formula; symmetry; expt.; method; total magnetic moment per atom [μB/atom]
Y2MnIr4Ge3; P-4m2; -; r2SCAN; 0.00
Sc2Fe3Ru; P63/mmc; -; r2SCAN; 1.04
PuPbCsCl₆; C2, monoclinic; -; r2SCAN+U; 0.56
PuLa₂Rb₃S₆; C2/m, monoclinic; -; r2SCAN+rVV10; 0.42
V2MoMn; Fm-3m; -; r2SCAN; 0.12
Fe₂La₂Ge₂C; C2/m, monoclinic; -; r2SCAN; 0.00
PuCa₂LiO₆; P2₁/c, monoclinic; -; r2SCAN+U; 0.10
MnZn₂MgS₄; I4̄2m, tetragonal; -; r2SCAN; 0.00
Al₄RhMn₃; P2/m, monoclinic; -; r2SCAN; 0.00
RuNi₃Y₄Si₄; P4̄m2, tetragonal; -; r2SCAN; 0.10
Zn₃AgTi₂; P4/mmm, tetragonal; -; r2SCAN; 0.00
V₂UNa₃S₆; C2/m, monoclinic; -; r2SCAN; 0.58
Mn₃Cu₃O₈; P4₃2₁2, tetragonal; -; r2SCAN+U; 0.57
NpTl₂Rb₃Se₆; C2/m, monoclinic; -; r2SCAN+rVV10; 0.27
Al₇Fe₅Y; Imm2, orthorhombic; Al7Fe5Y (I4/mmm): saturation moment per atom 0.446 μB (iron magnetization per formula unit); r2SCAN; 0.81
Cs2PuCl4; I4/mmm; -; r2SCAN+U; 0.86
V₂CsP₅O₁₆; Pc, monoclinic; -; r2SCAN+U; 0.17
ThCr2Ge2; I4/mmm; -; r2SCAN; 0.00
VKP₂S₇; C2, monoclinic; -; r2SCAN; 0.00
VPuRbCl₆; P3̄1c, trigonal; -; r2SCAN+U+rVV10; 0.00
Mn4SnSb3; P-6m2; -; r2SCAN; 1.81
Co₃O₂F₄; C2/m, monoclinic; -; r2SCAN+U; 0.11
SnGd₂At₂; P3̄m1, trigonal; -; r2SCAN+rVV10; 0.00
Ga₃NbTi₅; P6₃/mcm, hexagonal; -; r2SCAN; 0.16
AmFr₂Cl₈; C2/m, monoclinic; -; r2SCAN+rVV10; 0.00
MnNiSe₂; P4̄m2, tetragonal; -; r2SCAN+rVV10; 0.75
AlCo₅; P6̄2m, hexagonal; -; r2SCAN; 1.41
IrCd₂K₂O₆; C2/m, monoclinic; -; r2SCAN; 0.00
MoTa₄S₁₀; Cm, monoclinic; -; r2SCAN+rVV10; 0.13
NbNpO₄; C2/c, monoclinic; -; r2SCAN+U; 0.00
PdRb₂F₅; P4/mmm, tetragonal; -; r2SCAN; 0.00
PaMnCo₂O₆; P1, triclinic; -; r2SCAN+U; 0.40